| Formula | Symmetry | Method | Result |
|---|---|---|---|
| BaBi | Fm-3m | the learned potential PET-MAD, at its own relaxed structure and not DFT's | MLIP-relaxed volume 46.30 Å^3/atom; E_f (MLIP energies, MLIP-relaxed geometries) -0.846 eV/atom; energy relative to competing phases from a machine-learning potential at its own optimized geometries 276 meV per atom |
| Sr2AuAs | Fm-3m, cubic | HSE06 | theoretical direct band gap 1.08 eV |